First-principles data

With RPBE on r2SCAN geometries, we obtain for Li_Ni substitutional defect in amorphous Ni$_{50}$Zr$_{50}$ (site-averaged) (remark: the same calculation in r2SCAN missed its lab check; a learned potential made the glass; only 1 site gave a value; sites were chosen for an easy hop of the host's atom) a ΔQ relative to Ni self-diffusion (ΔE$_m$ − E$_b$, vacancy mechanism, E$_b$ > 0 for attraction) of -0.29 eV. With r2SCAN+rVV10, we obtain for adsorbed RuO$_4$ on bare Ti(0001) (0.84 intact molecules per nm²) (remark: partly dissociated, with a bond stretched by over 18%; the slab's magnetism is unchecked; the slab's magnetism is probably much exaggerated; at best metastable, as a reacted form is lower in r2SCAN+rVV10) an E$_{def}$,surf of 0.53 eV, an adsorbate deformation energy of 8.74 eV, an interaction energy of adsorbate and substrate frozen in their adsorbed geometries of -21.17 eV, an adsorption energy contribution from nonlocal vdW correlation of -0.42 eV, a change in zero-point energy upon adsorption of -0.03 eV and a highest normal-mode wavenumber of the adsorbate in the harmonic approximation of 935 cm^-1. Calculations on the reaction O-H* + Si2Cl6 → O-Si(SiCl3)Cl2* + HCl (first ligand exchange; SiCl3 = trichlorosilyl) on OH/H-terminated AlN(10-10), with one OH per surface Al and one H per surface N (0.93 nm² simulation cell) with transition-state theory on r2SCAN+rVV10 (remark: this method missed its lab check on barriers; a barrierless path may exist; a lower path may exist) yield a log10 r (r in s⁻¹ per free site), from the gas phase at 1 Torr and 100 °C of 1.8, a log10 r (r in s⁻¹ per free site), from the gas phase at 1 Torr and 200 °C of 1.3, a log10 r (r in s⁻¹ per free site), from the gas phase at 1 Torr and 300 °C of 1.0, a log10 r (r in s⁻¹ per free site), from the gas phase at 1 Torr and 400 °C of 0.8, a log10[k(100 °C)/s⁻¹], starting from the adsorbed state of 6.3 and a log10[k(200 °C)/s⁻¹], starting from the adsorbed state of 7.5. Calculations on Sc solute substituting for Pd at the edge dislocation with Burgers vector 1/2⟨110⟩ in cubic Pd (Fm-3m) (slip vector 1/2⟨110⟩ on (111), line sense along ⟨112⟩, one defect per 9.5 Å of dislocation length) with PBEsol (remark: the same calculation in r2SCAN missed its lab check in other metals) yield a binding energy to the dislocation (positive = attractive) of 0.21 eV. Calculations on the reaction Si-O + HF → Si-F + H-O of one molecule with one Si-O bond in a-CaMgSi$_2$O$_6$ (attack on Si bonded to 4 O, cleaving one typical 1.65 Å bond to O that bridges 2 Si at 121°) with r2SCAN+rVV10 (remark: a learned potential made the glass; other bonds change too; rough, as the saddle's unstable mode wasn't resolved) yield a zero-point vibrational energy (ZPVE) correction to the saddle-point energy relative to the free molecule and the gas-free glass of 0.09 eV. Calculations on the aqueous cleavage of the Ge-O bond of GeH(SiH$_3$)$_2$-OH (a cluster model of SiGe) by OH⁻ (3 additional explicit water molecules, 1 M etchant, associative mechanism) with ωB97M-V/C-PCM//B3LYP-D4 (remark: this method missed its lab check; the change with temperature is unreliable) yield a log10 of the Eyring rate constant per bond (s⁻¹) at 80 °C and 1 M etchant of 6.3. Calculations on a 2-atom Pd cluster on the bare InP(110) surface (best structure found, including reacted configurations) with HSE06+D3(BJ)//r2SCAN+rVV10 (remark: the same calculation in r2SCAN+rVV10 missed its lab check; an atom lies within the surface; it reacts with the surface, and a lower structure may well be missing) yield a cluster binding energy per atom with respect to atoms in vacuum (> 0 if bound) of 3.51 eV. With r2SCAN, we obtain for non-polar orthorhombic (Pbcn) Hf0.5Zr0.5O2 with Se on 1.56% of the anion sites (stress-free, Hf$_{16}$Zr$_{16}$O$_{63}$Se SQS supercell, one configuration) (remark: not checked against measurements) a smallest pseudocubic lattice constant of 4.978 Å, a pseudocubic lattice parameter b$_{pc}$, with a$_{pc}$ ≤ b$_{pc}$ ≤ c$_{pc}$ of 5.239 Å and a largest of the three pseudocubic cell lengths of 5.734 Å. With r2SCAN+rVV10, we obtain for the etch step (*Ge)2(*GeH)Ge(OH) + H2O(g) + H2O(g) → (*Ge)(*GeH)Ge(OH)2 + *GeH + H2O(g) (H2O breaking the Ge-Ge back bond, with a second H2O as the proton's relay) on OH/H-terminated Ge(100)-(2×1) (one of each per dimer, all OH on one side of the row) (Ge centre, initial d(Ge–O) = 1.80 Å, d(Ge–Ge) = 2.44, 2.45, 2.52 Å, breaking the bond initially 2.45 Å long, 1.28 nm² cell) (remark: not checked against measurements) an E$_{coads}$ (both molecules before reaction, negative when bound) of -1.45 eV, an overall reaction energy (isolated reactants to isolated products) of 0.14 eV, an energy of the adsorbed products relative to the separated reactants of -0.39 eV and a desorption energy E$_{des}$ of the volatile product of 0.53 eV. With LAK ΔSCF on r2SCAN geometries, we obtain for the metal atom (of those within 4 Å) whose 1s level changes most at an O vacancy (charge +2) in non-crystalline In-Zn oxide of metal composition In:Zn = 1:5 (remark: not checked against measurements; a learned potential made the glass; some sites aren't minima in HSE06; some sites include a lasting rearrangement of the glass) a 1-standard-deviation spread of the Zn 2p XPS chemical shift over the 24 sites at which that atom is zinc of 0.31 eV. With r2SCAN, we obtain for an orthorhombic TiSi(001) slab (Pnma) (FeB-type structure, axes b < c < a, 20.0 Å slab, relaxed in the 1×1 cell, cut between atomic planes 1.28 Å apart, with Ti outermost on both sides, for the outermost Si atom) an outward relaxation relative to the bulk-terminated position of 0.02 Å, a displacement parallel to the surface from the ideal bulk site of 0.10 Å, a Bader charge of -1.33 e and a closest Si-Ti contact of 2.479 Å. Calculations on the reaction SiH3CH3(g) → SiH2CH3* + H* (dissociative adsorption) at the two atoms of one dimer (bare Ge and bare Ge) on clean Ge$_{0.875}$Sn$_{0.125}$(001)-(2×1) surface of a layer commensurate with the germanium lattice (−1.9% in-plane strain) (2.56 nm² simulation cell) with r2SCAN+rVV10 (remark: one random arrangement of the alloy) yield a Si-Ge bond length of the newly formed bond in the product of 2.37 Å and a H-Ge bond length of the newly formed bond in the product of 1.54 Å. With transition-state theory on RPBE with PBEsol's prefactor, we obtain for a single Ni adatom at a close-packed step of Nb(110) (remark: the same calculation in r2SCAN+rVV10 missed its lab check on barriers; the slab's magnetism may be an artefact) a terrace hopping rate per path at 25 °C of 730000 s⁻¹, a terrace hopping rate per path at 100 °C of 1.4e+07 s⁻¹, a terrace hopping rate per path at 250 °C of 4e+08 s⁻¹ and a terrace hopping rate per path at 400 °C of 2.6e+09 s⁻¹. Calculations on interstitial H in amorphous In-Ga-Zn-O with an In:Ga:Zn atomic ratio of 2:1:2 (161-atom model no. 7) with r2SCAN + transition-state theory (remark: a learned potential made the glass; the activation energy is too high, to judge by measurements) yield a log₁₀ D$_q$ (cm² s⁻¹), q = +1, at 100 °C of -17.0, a log₁₀ D$_q$ (cm² s⁻¹), q = +1, at 200 °C of -13.6, a log₁₀ D$_q$ (cm² s⁻¹), q = +1, at 300 °C of -11.4 and a log₁₀ D$_q$ (cm² s⁻¹), q = +1, at 400 °C of -9.9. With PBEsol on r2SCAN geometries, we obtain for an interstitial beryllium atom in hexagonal MoC (P-6m2) (remark: not checked against measurements) a solution energy of Be relative to bulk Be of 0.40 eV. Calculations on the reaction Si-O + CH3OH → Si-OCH3 + H-O of one molecule with one Si-O bond in a-Si$_2$N$_2$O (attack on Si bonded to 1 O and 3 N, cleaving one typical 1.64 Å bond to O that bridges 2 Si at 114°) with r2SCAN on r2SCAN+rVV10 geometries (remark: barely checked against measurements; a learned potential made the glass; probably about 0.2 eV too low, to judge by coupled cluster on molecules; the attacked bond doesn't fully break; a higher saddle may lie on the way) yield a saddle-point energy (isolated molecule + pristine glass taken as zero) of 3.81 eV. Calculations on an H at an O vacancy site in amorphous In Ge oxide with In and Ge in the atomic ratio 5:1 (site-averaged) with HSE06 (remark: a learned potential made the glass; not checked against measurements) yield an energy of reaction per H for incorporation of H from H$_2$ gas into the vacancy, q = 0 before and +1 after filling, E$_F$ at CBM (negative = exothermic) of -0.48 eV and an energy of reaction per H for incorporation of H from H$_2$ gas into the vacancy, q = +2 before and +1 after filling, E$_F$ at CBM (negative = exothermic) of -0.12 eV. Calculations on cleavage fracture on a (111) plane decorated with Ti_Rh substitutional defects in cubic Rh (Fm-3m) (Γ_Ti = 4.0 nm⁻² (1 per 4 primitive 2D cells), cell charge q = 0, cleaved between atomic planes spaced by 2.19 Å) with r2SCAN+rVV10 on r2SCAN geometries (remark: not checked against measurements; r2SCAN probably overstates the clean faces' magnetism) yield an ideal work of separation to form two relaxed surfaces of 5.51 J m-2. Calculations on Nb migration by the vacancy mechanism in Ni3Si (Pm-3m) (on Ni's site, paired with a vacancy of Ni) with r2SCAN (remark: not checked against measurements) yield an E$_b$(solute–vacancy), with E$_b$ > 0 for attraction of 0.43 eV. With r2SCAN+rVV10, we obtain for the band of the rock of CH3 bonded to N (the highest in wavenumber of 3 such; 3 modes per cell) at the reacting site after the step Hf-O-H* + Hf(NMe2)4 → Hf-O-Hf(NMe2)3* + HNMe2 (earlier: HfCl4 binds at O-H and loses Cl as HCl, then H2O replaces the grafted group's Cl with OH, releasing HCl (three times)) on Q³ α-cristobalite SiO$_2$(101) surface (4.9 SiOH nm⁻²) (slab model with a cell area of 1.6 nm²) (remark: such values missed their lab check in r2SCAN+rVV10; the product may have lower forms) a harmonic band position averaged over modes with intensities as weights of 1280 cm^-1. With PBEsol on HSE06 geometries, we obtain for a tantalum substitutional on hafnium neighboring a zirconium substitutional on hafnium in m-HfO$_2$ (charge 0, spin 1/2, about C1 symmetry, nucleus: Hf with 7 O at 2.04 to 2.25 Å, 3.44 Å from the atom with the most spin) (remark: hardly checked against measurements for such a metal; the isotropic part lacks core polarization) a ¹⁷⁷Hf Fermi contact hyperfine interaction of 11.1 MHz and an axial part (A∥ − A$_{iso}$)/2 of the ¹⁷⁷Hf hyperfine tensor of 0.54 MHz. Calculations on a lithium substitutional on magnesium neighboring a nitrogen substitutional on oxygen in cubic MgO (Fm-3m) (charge 0, spin 1, about C2v symmetry, nucleus: O with 6 Mg at 2.09 to 2.13 Å, 2.96 Å from the atom with the most spin, mean of 4 alike) with PBEsol on HSE06 geometries yield an isotropic part of the ¹⁷O hyperfine tensor of -1.45 MHz, an anisotropic ¹⁷O hyperfine coupling constant b (A∥ = a + 2b) of -3.50 MHz and a net spin within the atom's Voronoi cell of 0.040 electrons. With transition-state theory with Eckart tunneling on ωB97M-V//ωB97X-D3(BJ), we obtain for the gas-phase silylation Ni(acac)2 + SiH2Cl2 → Ni(SiHCl2)(acac) + Hacac (Hacac: acetylacetone (enol), acac: acetylacetonate) (remark: not checked against measurements; a ground state's spin is unsure; needs a change of spin, so may be far slower) a log10 of the high-pressure-limit rate constant (cm³ molecule⁻¹ s⁻¹) for the triplet pathway at 100 °C of -33.1, a log10 of the high-pressure-limit rate constant (cm³ molecule⁻¹ s⁻¹) for the triplet pathway at 200 °C of -29.4, a log10 of the high-pressure-limit rate constant (cm³ molecule⁻¹ s⁻¹) for the triplet pathway at 300 °C of -26.9 and a log10 of the high-pressure-limit rate constant (cm³ molecule⁻¹ s⁻¹) for the triplet pathway at 400 °C of -25.1. Calculations on one carbon atom captured by a single vacancy in hexagonal Zr (P6$_3$/mmc) (vacancies in thermal equilibrium, CH$_4$ and H$_2$ partial pressures of 1 bar each, neglecting compound formation) with r2SCAN (remark: not checked against measurements; a site further from the vacancy may bind it more; beyond the dilute limit, so only a formal value) yield a log10 of the equilibrium concentration of dissolved C in atoms per host atom at 800 °C of 0.2. Calculations on the recoil ejection of O from the surface of (100)-oriented aluminum with 0.8 × 10¹⁴ oxygen atoms/cm² added to its bare surface (topmost O, bonded to 3 Al atoms of the slab, initial velocity along the outward normal, 1.27 nm² supercell, T = 0 K) with r2SCAN yield a ⟨d(O-Al)⟩ to the surface before the kick of 1.86 Å, an initial Bader charge of the O recoil atom of -1.76 e and an average Bader charge on the bonded Al neighbours prior to recoil of 0.70 e. With BEEF-vdW on rev-vdW-DF2 geometries, we obtain for an ordered monolayer of the sulfonic acid C6H6O3S (R-SO3H → RSO3* + ½ H2, R = phenyl) on unmodified TiN (100) surface (packing density 3.74 molecules/nm², 1 per supercell) (remark: not checked against measurements) a reaction energy per molecule relative to the uncoated surface and gas-phase molecules (negative = favorable) of -2.49 eV and a φ (uncoated substrate) of 3.15 eV. Calculations on an O atom (bonded to 4 In; 3.27 Å from the defect) at interstitial H (charge -1; as a hydroxyl; nearest metals In at 2.6 Å, In at 2.7 Å, In at 2.7 Å, In at 2.9 Å and In at 3.5 Å) in amorphous In$_2$O$_3$ with r2SCAN (remark: such values missed their lab check; a learned potential made the glass; it may ionize in a larger cell; metals trap two of the electrons, and in HSE06 such forms are almost never as stable as charge +1; includes a lasting rearrangement of the glass) yield a C_Q (e²qQ/h) of ¹⁷O of -1.71 MHz and a quadrupolar asymmetry of 0.25. With ωB97M-V//ωB97X-D3(BJ), we obtain for the encounter complex of Mo(CH$_2$CHCHCH$_2$)$_2$ and H$_2$O en route to the oxidative-addition product MoH(CH$_2$CHCHCH$_2$)$_2$(OH) in the gas phase (triplet multiplicity) (remark: not checked against measurements) a relative enthalpy ΔH at 298 K (isolated reactants taken as zero) of -39.1 kJ mol⁻¹. With rev-vdW-DF2 on r2SCAN+rVV10 geometries, we obtain for one Sr atom on free-standing monolayer 1T-TiS2 with two S vacancies, one in each face and as close as they can be (remark: the same calculation in r2SCAN+rVV10 missed its lab check; includes a lasting relaxation of the sheet; the empty opening is metastable) a binding energy at the most stable site, relative to the free atom (positive = bound) of 4.34 eV, a relative energy of the permeation transition state (reference: isolated atom) of -2.59 eV, an energy of the lowest-energy site referenced to the adatom on the pristine sheet of 0.17 eV and an energy at the through-sheet saddle point with respect to an adatom on the defect-free sheet of 1.92 eV. Calculations on a magnesium substitutional neighboring an interstitial hydrogen atom in cubic diamond (C) (total spin moment of 2 μB in the +1 charge state and 1 μB in the 0 charge state) with HSE06 (remark: such values missed their lab check) yield a lattice relaxation energy in charge state +1, starting from the relaxed structure of charge state 0 of 0.18 eV, a S (q = +1, from the q = 0 geometry) of 3.1, an energy of the effective phonon mode at charge +1, 1D configuration coordinate for the +1/0 transition of 59 meV, a lattice relaxation energy in charge state 0, starting from the relaxed structure of charge state +1 of 0.18 eV, a S (q = 0, from the q = +1 geometry) of 2.9 and an energy of the effective phonon mode at charge 0, 1D configuration coordinate for the +1/0 transition of 61 meV. Calculations on an ordered monolayer of the alkyne C12H5F17 (R-C≡CH → RCC* + ½ H2, R = 1H,1H,2H,2H-perfluorodecyl) on unmodified RuAl (110) surface with r2SCAN+rVV10 on rev-vdW-DF2 geometries (remark: this kind of calculation missed its lab check; r2SCAN+rVV10's magnetism here may be an artefact) yield a surface density that minimises the energy per adsorbed molecule (2.28, 2.66 and 3.19 compared) of 2.66 molecules/nm². Calculations on the step CH$_3$CH$_2$OH* → CH$_3$CHOH* + H* on hfac-precovered Ru(0001) (1.3 hfac/nm²) (1.59 nm² cell, hfac: hexafluoroacetylacetonate) with rev-vdW-DF2 (remark: this method missed its lab check on clean surfaces' barriers; any barrier to entering the layer is left out) yield an apparent activation barrier, referenced to the gas-phase reactant of -0.49 eV.